Simulation summary

mBEEF predicts that LaLuO₂Bi₂S₄ (space group Imma) (remark: doubtful: it includes the strain energy of another functional's geometry) has a ΔH_mix relative to LuOBiS₂ (P4/nmm) and LaOBiS₂ (P4/nmm) of 3.544 meV atom⁻¹.